Calculated properties

Crystal; Space group; System; Theory; Remark; Result
pristine Si(001)(2×1); -; band of the antisymmetric deformation of SnH3 bonded to Si (2 modes per cell) at the reacting site after the step SnH4(g) → SnH3* + H* (at the two atoms of one dimer (bare Si and bare Si)), 2.4 nm² cell; DFT (PBEsol); the product may have lower forms; harmonic wavenumber (intensity-weighted mean) 682 cm-1
β-Si3N4; P63/m; B on Si's site next to Hf on Si's site, charge -1, C1 but nearly Cs symmetry, local vibrational mode: the 3rd highest of 3, in a phonon gap; PBEsol at r2SCAN's lattice; "its lab check passed, but had no case like this; may lie within the host's longitudinal optical band"; harmonic wavenumber 760 cm-1
alpha-quartz SiO2; P3221; N on O's site next to interstitial Na, charge +1, C1 symmetry, local vibrational mode: the highest of 2, an asymmetric Si-N-Si stretch, in a phonon gap; PBEsol at r2SCAN's lattice; its lab check passed, but had no case like this; harmonic wavenumber 1007 cm-1
monoclinic Ga1 In1 O4 Zn1; P2/m, #10; nitrogen-nitrogen pair (N_O–N_O), Ga and Zn ordered in rows, charge +1, Ci but nearly C2h symmetry, local vibrational mode: the highest of 3 found about its light atoms, mainly a stretch of N-N; DFT (r2SCAN); "its lab check passed, but had no case like this; the defect has a further local mode, which wasn't calculated"; "harmonic wavenumber 997 cm-1; harmonic wavenumber (¹⁵N in place of ¹⁴N at both of the defect's N) 964 cm-1"
cubic Sc2O3; Ia-3; N on O's site next to interstitial H, charge 0, C1 symmetry, local vibrational mode: the 2nd highest of 2, a bend or wag of H across its bond to N; HSE06 at r2SCAN's lattice; -; harmonic wavenumber 949 cm-1
hydroxylated m-HfO2(-111) surface (OH coverage: 2.3 nm⁻² terminal, 2.3 nm⁻² bridging); -; "band of the symmetric Mo-O stretch of O bonded to Hf and Mo (mixed with the skeletal bend at Hf bonded to seven O; one mode per cell) at the reacting site after the step O-H* + MoO2Cl2 → O-MoO2Cl* + HCl, 1.3 nm² cell"; rev-vdW-DF2; "such values missed their lab check in r2SCAN+rVV10; the product may have lower forms"; harmonic wavenumber 851 cm-1
hydroxylated α-Al2O3(0001), with 15.3 bridging OH per nm²; -; band of the O-H stretch of hydrogen-bonded OH bonded to two Al (one mode per cell) at the reacting site before the step O-H* + MoF6 → O-MoF5* + HF, 1.4 nm² cell; r2SCAN+rVV10; such values missed their lab check in r2SCAN+rVV10; "harmonic wavenumber 3584 cm-1; harmonic wavenumber with D in place of H 2609 cm-1"
InP(100)-(2×2), ending in P dimers with one H each; -; "band of the bend of PH bonded to two In and P (the lower in wavenumber of 2 such; 4 modes per cell), 1.4 nm² cell"; rev-vdW-DF2; -; harmonic wavenumber (intensity-weighted mean) 537 cm-1
gaseous ICl2⁺; -; singlet, cation of: iodine dichloride; ωB97X-D3(BJ); -; "harmonic wavenumber (mode 1 of 3 in ascending order) 145 cm-1; harmonic wavenumber (mode 2 of 3 in ascending order) 435 cm-1; harmonic wavenumber (mode 3 of 3 in ascending order) 440 cm-1"
hafnon (HfSiO4); -; vacancy-hydrogen pair (v_O–H_i), charge +1, Cs symmetry, local vibrational mode: the 2nd highest of 2, a bend or wag of H across its bond to Si, in a phonon gap; HSE06 at r2SCAN's lattice; "its lab check passed, but had no case like this; the H fills the vacancy"; harmonic wavenumber 780 cm-1
gaseous CoH(CO)⁺; -; quartet, cation of: carbonylhydridocobalt; ωB97X-D3(BJ); a ground state's spin is unsure; "harmonic wavenumber (mode 1 of 6 in ascending order) 223 cm-1; harmonic wavenumber (mode 2 of 6 in ascending order) 269 cm-1; harmonic wavenumber (mode 3 of 6 in ascending order) 273 cm-1; harmonic wavenumber (mode 4 of 6 in ascending order) 383 cm-1; harmonic wavenumber (mode 5 of 6 in ascending order) 1950 cm-1; harmonic wavenumber (mode 6 of 6 in ascending order) 2360 cm-1"
wurtzite GaN; P63mc; vacancy of N next to interstitial H, charge 0, Cs symmetry, local vibrational mode: the 2nd highest of 3, a bend or wag of H across its bonds to Ga and Ga; PBEsol at r2SCAN's lattice; -; harmonic wavenumber 798 cm-1
Ge(100)-(2×1), with one H on each dimer atom; -; "band of the rock of CH3 bonded to Si (mixed with the antisymmetric Si-C stretch of CH3 bonded to Si; the 3rd highest in wavenumber of 3 such; 3 modes per cell) at the reacting site after the step Ge-H* + SiMe3(NMe2) → Ge-SiMe3* + HNMe2, 1.3 nm² cell"; rev-vdW-DF2; the product may have lower forms; harmonic wavenumber (intensity-weighted mean) 676 cm-1
gaseous TaO(OH); -; name: hydroxooxotantalum; ωB97X-D3(BJ); -; "harmonic wavenumber (mode 1 of 6 in ascending order) 207 cm-1; harmonic wavenumber (mode 2 of 6 in ascending order) 450 cm-1; harmonic wavenumber (mode 3 of 6 in ascending order) 570 cm-1; harmonic wavenumber (mode 4 of 6 in ascending order) 736 cm-1; harmonic wavenumber (mode 5 of 6 in ascending order) 1043 cm-1; harmonic wavenumber (mode 6 of 6 in ascending order) 3932 cm-1"
AlN(10-10) fully covered with Al–NH2 and N–H groups (one adsorbate per top-layer Al or N); -; "band of the torsion of NH2 bonded to Al (mixed with the rock of NH2 bonded to Al; wag of NH2 bonded to Al; one mode per cell), 0.9 nm² cell"; rev-vdW-DF2; -; harmonic wavenumber 610 cm-1
W(110) (clean); -; "band of the up-and-down vibration of H bonded to three W (mixed with the in-plane vibration of H bonded to three W; 2 modes per cell) at the reacting site after the step H2 → H* + H* (H2 dissociates at a bond to H), 1.1 nm² cell"; DFT (PBEsol); "such values missed their lab check in r2SCAN+rVV10; the product may have lower forms"; harmonic wavenumber (intensity-weighted mean) 1248 cm-1